Measurements on SnSb (Fm-3m) find a density of 6.94 g/cm³ (B1) and a = 6.14 Å (NaCl type). Calculations on rock-salt SnSb (space group Fm-3m) with DFT (PBE) yield a theoretical density of 6.739 g/cm³, an avg. NN distance rNN of 3.094 Å, a lattice parameter a of 6.189 Å and a ⟨dNN⟩ (Sb site, 6-fold coordination) of 3.094 Å.
Measurements on GeTe (R3m) find a density of 6.14 g/cm³. Calculations on GeTe (space group F-43m) with DFT (PBE) yield a theoretical density of 4.340 g/cm³, an avg. NN distance rNN of 2.919 Å, a lattice parameter a of 6.742 Å and a min. NN distance for Ge of 2.919 Å.